Simulation summary

1. CeZnGeO (P4/nmm): r²SCAN EFG V_zz (Zn) -0.67 ×10²¹ V/m², η of the EFG at Zn 0.00, Zn quadrupolar coupling magnitude 1.98 MHz, highest Zn NQR frequency 0.594 MHz, EFG V_zz (Ge) -2.29 ×10²¹ V/m², η of the EFG at Ge 0.00
2. rhombohedral NaInI2 (No. 160): r²SCAN+rVV10 EFG V_zz (Na) 0.012 ×10²¹ V/m², η of the EFG at Na 0.00, Na quadrupolar coupling magnitude 0.030 MHz, highest Na NQR frequency 0.015 MHz, EFG V_zz (In) -2.44 ×10²¹ V/m², η of the EFG at In 0.00
3. cubic Mg6Ni7Al16 (No. 225): r²SCAN EFG V_zz (Mg) 1.19 ×10²¹ V/m², η of the EFG at Mg 0.00, Mg quadrupolar coupling magnitude 5.74 MHz, highest Mg NQR frequency 1.72 MHz
4. hexagonal Mg14ZnBi (No. 187): r²SCAN EFG V_zz (Zn) -0.40 ×10²¹ V/m², η of the EFG at Zn 0.00, Zn quadrupolar coupling magnitude 1.18 MHz, highest Zn NQR frequency 0.354 MHz, EFG V_zz (Bi) 18.7 ×10²¹ V/m², η of the EFG at Bi 0.00
5. YUS4 (C2/m): r²SCAN+rVV10 EFG V_zz (Y) 5.01 ×10²¹ V/m², η of the EFG at Y 0.12
6. trigonal TlAgBaCl6 (No. 149): r²SCAN+rVV10 EFG V_zz (Tl) -0.82 ×10²¹ V/m², η of the EFG at Tl 0.00, EFG V_zz (Ag) 0.75 ×10²¹ V/m², η of the EFG at Ag 0.00, EFG V_zz (Ba) -0.81 ×10²¹ V/m², η of the EFG at Ba 0.02
7. cubic Cs2KCrF6 (No. 225): r²SCAN+U EFG V_zz (Cs) 0.00 ×10²¹ V/m², EFG V_zz (K) 0.00 ×10²¹ V/m², EFG V_zz (Cr) 0.00 ×10²¹ V/m², EFG V_zz (F) 7.42 ×10²¹ V/m², η of the EFG at F 0.00
8. monoclinic Am4NiCu3 (No. 6): r²SCAN EFG V_zz (Ni) 3.27 ×10²¹ V/m², η of the EFG at Ni 0.17, Ni quadrupolar coupling magnitude 12.8 MHz, highest Ni NQR frequency 6.43 MHz
9. tetragonal Ta3Mn4Al (No. 123): r²SCAN EFG V_zz (Al) -0.79 ×10²¹ V/m², η of the EFG at Al 0.00, Al quadrupolar coupling magnitude 2.81 MHz, highest Al NQR frequency 0.844 MHz
10. tetragonal MgFeRuP2 (No. 119): r²SCAN EFG V_zz (Ru) 1.69 ×10²¹ V/m², η of the EFG at Ru 0.86, Ru quadrupolar coupling magnitude 18.8 MHz, highest Ru NQR frequency 5.07 MHz, EFG V_zz (P) 2.35 ×10²¹ V/m², η of the EFG at P 0.22
11. triclinic Rb2YNp3O12 (No. 2): r²SCAN+U EFG V_zz (Rb) 0.38 ×10²¹ V/m², η of the EFG at Rb 0.65, Rb quadrupolar coupling magnitude 1.24 MHz, highest Rb NQR frequency 0.661 MHz, EFG V_zz (Y) -4.31 ×10²¹ V/m², η of the EFG at Y 0.56
12. tetragonal MgIn3Sn4 (No. 123): r²SCAN EFG V_zz (Mg) -0.01 ×10²¹ V/m²